According to DFT-r2SCAN, K$_2$Ge(OH)$_6$ (R$\bar{3}$) has a first-neighbor distance r(O–H) of 0.97 Å, a first-neighbor distance r(Ge–O) of 1.91 Å and a first-neighbor distance r(K–O) of 2.73 Å.
At the DFT-r2SCAN level, Eu$_2$ZnVO$_2$Se$_2$ (P3m1) shows a volume of 20.0 Å³ per atom.
According to DFT-r2SCAN, Sr2AgAu (Pmc21) has a bare intraband plasma frequency ħω_p of 3.53 eV, a lowest of the three principal unscreened plasma energies of 2.97 eV, an energy of the lowest-lying plasmon of 7.83 eV, a localized surface plasmon resonance quality factor −ε$_1$/ε$_2$ at 633 nm of 0.70, a total solar absorptance of an opaque surface of 37 % and a visible transmittance T$_{vis}$ at a film thickness of 10 nm of 47 %.
According to DFT-r2SCAN, Sc8As3PSe4 (R-3m) has a n(P 3p) per atom summed over filled states of 4.1, a band center ε_3p − E$_F$ of occupied P states of -3.66 eV, a n(Se 4p) per atom summed over filled states of 4.8 and a band center ε_4p − E$_F$ of occupied Se states of -4.78 eV.
According to DFT-r2SCAN, Cs$_3$La$_3$PuO$_8$ (R$\bar{3}$m) has a size of the spin moment per plutonium atom with spin-orbit interaction included of 3.38 μB and a net spin moment with SOC of 3.82 μB per formula unit.
At the r2SCAN+rVV10 level, C$_{11}$H$_{10}$MoNO$_4$Pt (P$\bar{1}$) shows a n(N 2p) per atom summed over filled states of 3.0, a VBM-referenced center of mass of the occupied N 2p partial DOS of -4.99 eV, a n(H 1s) per atom summed over filled states of 0.6, a VBM-referenced center of mass of the occupied H 1s partial DOS of -6.17 eV, a n(Mo 4d) per atom summed over filled states of 5.1 and a VBM-referenced center of mass of the occupied Mo 4d partial DOS of -2.51 eV.
According to DFT-r2SCAN, La$_5$Au$_2$Ge$_2$ (Cmce) has a n(La 5d) per atom summed over filled states of 2.1, a band center ε_5d − E$_F$ of occupied La states of -1.82 eV, a n(La 4f) per atom summed over filled states of 0.2, a band center ε_4f − E$_F$ of occupied La states of -1.57 eV, a n(Au 5d) per atom summed over filled states of 9.5 and a band center ε_5d − E$_F$ of occupied Au states of -4.96 eV.
According to DFT-r2SCAN, YNi2GeP (I4mm) has a bulk modulus of 142 GPa.
At the DFT-r2SCAN level, Ba$_2$Pt$_4$Ga$_3$Sb (P$\bar{4}$m2) shows a first-neighbor distance r(Pt–Ga) of 2.59 Å, a first-neighbor distance r(Pt–Sb) of 2.66 Å and a first-neighbor distance r(Ba–Pt) of 3.38 Å.
At the DFT-HSE06 level, KMg$_4$Bi$_3$ (P4/mmm) shows a calculated band gap E$_g$ of 0.81 eV.
According to r2SCAN+rVV10, C22H15ClN2 (P-1) has a DOS effective mass m$_d$* of the conduction band of 10 m_0, an effective density of states in the conduction band at 300 K of 8.2e+20 per cm³, a gap to the next-higher conduction band of 0.01 eV, an effective mass of holes of 3.2 m_0, a m*$_{DOS}$,h of 3.7 m_0 and a VB effective density of states at 300 K of 1.8e+20 per cm³.
At the DFT-r2SCAN level, CaMgIr (Pnma) shows a bulk modulus of 74 GPa.
At the DFT-r2SCAN level, MgNiSi (Pnma) shows an absolute value of the nuclear quadrupole coupling constant of nickel of 11.4 MHz, a highest zero-field quadrupole resonance frequency of the Ni nuclei of 6.25 MHz, a zz component of the Si electric-field-gradient tensor in its principal axis system of 2.75 ×10²¹ V/m² and an asymmetry parameter η of the Si EFG tensor of 0.20.
According to r2SCAN+rVV10, OsOF5 (Pnma) has a first-neighbor distance r(Os–O) of 1.66 Å and a first-neighbor distance r(Os–F) of 1.85 Å.
According to DFT-r2SCAN, Zr$_6$NbIr$_5$ (Cmmm) has a Fermi-level density of states of 0.50 per eV per atom.
At the DFT-r2SCAN level, Ca$_2$RuNbO$_6$ (P2$_1$/m) shows an absolute value of the nuclear quadrupole coupling constant of niobium of 39.3 MHz and a highest zero-field quadrupole resonance frequency of the Nb nuclei of 6.53 MHz.
At the DFT-r2SCAN level, Mg$_2$Pt$_5$Au (Pbam) shows a L* (CIELAB colour) of 86, a CIELAB red-green coordinate a* of -5, a b* coordinate in CIELAB colour space of 3 and a C* of 6.
According to DFT-r2SCAN, YCu$_6$Ge$_2$ (P4/mmm) has a n(Y 4d) per atom summed over filled states of 2.2, a band center ε_4d − E$_F$ of occupied Y states of -2.78 eV, a n(Cu 3d) per atom summed over filled states of 9.8, a band center ε_3d − E$_F$ of occupied Cu states of -3.21 eV, a n(Ge 4s) per atom summed over filled states of 1.4 and a band center ε_4s − E$_F$ of occupied Ge states of -9.48 eV.
According to DFT-r2SCAN, ScNb$_3$S$_6$ (P6$_3$22) has an absolute value of the nuclear quadrupole coupling constant of sulfur of 3.46 MHz and a highest zero-field quadrupole resonance frequency of the S nuclei of 1.87 MHz.
At the DFT-r2SCAN level, RbY3F10 (Fm-3m) shows an electron band mass of 1.40 m_0.
According to r2SCAN+rVV10, Zn$_2$HfCl$_8$ (C2/m) has a first-neighbor distance r(Zn–Cl) of 2.26 Å and a first-neighbor distance r(Hf–Cl) of 2.38 Å.
At the r2SCAN+U level, NaEuAsS$_4$ (Ama2) shows a mean combined spin moment of each Eu atom and the polarization it induces of 6.98 μB.
According to DFT-r2SCAN, LaSc$_2$Pt$_4$Al (R$\bar{3}$m) has a plasma frequency ω$_p$ of 2.93 eV, a r.m.s. Fermi speed of 2.83 ×10⁵ m/s, a ρλ of 18.5 ×10⁻¹⁶ Ω m², a min. plasma freq. of 2.91 eV, a largest principal value of ω$_p$ of 2.98 eV and a ρλ product along the best axis of 16.0 ×10⁻¹⁶ Ω m².
At the DFT-r2SCAN level, La$_6$Mg$_{23}$Se (Fm$\bar{3}$m) shows a lanthanum 5d density of states at the Fermi energy per eV per lanthanum atom of 1.68, a lanthanum 4f density of states at the Fermi energy per eV per lanthanum atom of 0.11 and a selenium 4p density of states at the Fermi energy per eV per selenium atom of 0.037.
According to DFT-r2SCAN, TiV12Al3 (Pmmm) has a n(Ti 3d) per atom summed over filled states of 3.0, a band center ε_3d − E$_F$ of occupied Ti states of -1.38 eV, a n(V 3d) per atom summed over filled states of 4.0, a band center ε_3d − E$_F$ of occupied V states of -1.41 eV, a n(Al 3p) per atom summed over filled states of 2.7 and a band center ε_3p − E$_F$ of occupied Al states of -2.64 eV.
At the DFT-r2SCAN level, Y$_2$IrPt$_3$Ga$_4$ (P$\bar{4}$m2) shows a Fermi-level density of states of 0.57 per eV per atom.
At the r2SCAN+rVV10 level, La$_4$PdPTe$_2$ (P2/m) shows an interband imaginary permittivity ε″ at 3 eV of 6.2 and an interband imaginary permittivity ε″ at 5 eV of 8.9.
At the DFT-r2SCAN level, W2Mo5Cr (P2/m) shows a mean W Bader volume of 16.9 Å³, a mean Mo Bader volume of 15.4 Å³ and a mean Cr Bader volume of 11.6 Å³.
At the DFT-r2SCAN level, Sc$_3$Fe$_4$Ge$_2$Si$_2$ (Immm) shows a maximum ρλ over the transport axes of 34.9 ×10⁻¹⁶ Ω m².
At the DFT-r2SCAN level, Mn$_2$FeZn (Pmm2) shows a formation energy of 0.00 eV/atom.
According to r2SCAN+rVV10, SrAg2MgCl6 (R3) has a VB1–VB2 splitting of 0.00 eV.
At the DFT-HSE06 level, Na2MgZr2Se6 (C2/m) shows a calculated E$_g$ (direct) of 2.20 eV, a calculated E$_{gap}$ with SO coupling of 1.56 eV and a calculated minimum direct band gap with spin-orbit coupling of 2.16 eV.